With ωB97M-V/C-PCM//B3LYP-D4, we obtain for the aqueous cleavage of the Ti-O bond of Ti(OH)2F-OTi(OH)3 (a cluster model of TiO2) by HF (3 further explicit waters, etchant at 1 mol/L, a path on which the metal first binds the new group) (remark: this method missed its lab check; includes the metal's uptake of water; the metal may hold too few waters; forms with a further bridge, which can be much lower, were left out) a Gibbs energy change ΔG for forming the prereaction complex from the separated reactants at 25 °C of -14.3 kJ mol⁻¹, a free energy of the Ti–F bond-forming transition state TS1 relative to the isolated reactants at 25 °C of -8.6 kJ mol⁻¹, a G_rel of the intermediate after coordination of a new non-water ligand to the metal and before bond cleavage (25 °C, reference: separated reactants) of -65.4 kJ mol⁻¹, a ΔG_TS2 relative to the free reactants (Ti-O breaking, T = 25 °C) of -2.4 kJ mol⁻¹ and a G(product complex) − G(separated reactants) at 25 °C of -35.9 kJ mol⁻¹.
With LDA on r2SCAN+rVV10 geometries, we obtain for a short-circuited RuO2(100)/HfO2(001)/RuO2(100) capacitor with a polar Pca2_1 film and O-terminated electrodes (8 cation planes thick, rutile RuO2 strained to fit the film, abrupt single-domain model, polarization counted from cubic fluorite, polarized from bottom to top, with one O moved from the film's outermost layer into the electrode at the top interface, one per 79 Å², neutral cell) (remark: the same calculation in r2SCAN+rVV10 missed its lab check; an electrode reconstructed; an energy is sensitive to spin) a reaction energy for oxygen transfer from the film into the electrode of 5.40 eV.
Calculations on antimony on the cadmium site in CdTe (cadmium telluride) (net magnetization 1 μB (q = +2), 0 μB (q = +1)) with r2SCAN meta-GGA (remark: one charge would lose its carrier to a band; such energies were too low in their lab check) yield a vertical photoluminescence energy for electron capture at charge +2 of 1.12 eV.
With RPBE, we obtain for a 2-atom Pd cluster on TiN(111) terminated by a complete F layer at the positions of the next N layer (lowest-energy geometry found, no chemical reaction with the support) (remark: the same calculation in r2SCAN+rVV10 missed its lab check; rests on an intact structure that is metastable against reacting with the surface; an idealized termination) a mean adsorption energy per atom relative to free atoms (positive = exothermic) of 0.54 eV.
Calculations on gallium on the tin site complexed with aluminum on the tin site in tetragonal rutile tin dioxide (charge -1, spin 1/2, about Cs symmetry, nucleus: Sn with 6 O at 2.04 to 2.19 Å, 2.19 Å from the atom with the most spin) with r2SCAN on HSE06 geometries (remark: the isotropic part lacks core polarization) yield an a_iso(¹¹⁹Sn) of 155 MHz and an anisotropic ¹¹⁹Sn hyperfine coupling constant b (A∥ = a + 2b) of 7.60 MHz.
With r2SCAN meta-GGA, we obtain for an O vacancy with added F near the Al2O3/GaN(0001) interface (4.8 Å into amorphous Al2O3 from interface 1 (Ga face, (0001), of GaN)) (remark: one site in one model; a lower state of another sort isn't counted; a lower structure may be missing; not checked against measurements) a ΔE(passivation) with F2 molecules as the source or sink of atoms, for ε_F at midgap in GaN (negative values exothermic) of -5.96 eV and a ΔE_r of passivation by HF releasing 1/2 H2 (ΔE_r < 0 exothermic), E_F = midgap of GaN of -3.14 eV.
Calculations on an In atom (bonded to 6 O; 3.48 Å from the defect) at an O vacancy (charge +2; the missing O was bonded to 2 In and 1 Ga; nearest metals Ga at 2.1 Å, In at 2.4 Å, In at 2.4 Å, Zn at 2.9 Å and In at 3.5 Å) in a-InGaZnO (In:Ga:Zn = 10:1:1) with r2SCAN meta-GGA (remark: not checked against measurements; a learned potential made the glass; without the cell's charged background, about 0.2 eV higher per unit of positive charge; with the core hole its sign may differ) yield an initial-state In 1s binding energy relative to the average for indium in the defect-free film of -0.37 eV and an initial-state ΔBE(In 1s) vs. the same atom without the defect of -0.03 eV.
Calculations on AlH(CH3)2* → Al(CH3)2* + H* on F-precovered Al/Ir-terminated IrAl(110) (9.8 F/nm²) (A = 1.02 nm²) with harmonic transition-state theory on RPBE//rev-vdW-DF2 (remark: the surface itself rearranges; the layer rearranges into a higher form than its reference, and a lower one may exist; an adsorbed state may be short-lived; it may split as it lands; the layer has a lower arrangement that the search missed; the saddle has no imaginary mode on a rigid slab; the search may have missed a lower arrangement of the layer; may include a further rebuilding of the surface) yield a log10 of the rate constant of the forward reaction in s⁻¹ at 200 °C of 10.1, a log10 of the rate constant of the forward reaction in s⁻¹ at 300 °C of 10.7 and a log10 of the rate constant of the forward reaction in s⁻¹ at 400 °C of 11.0.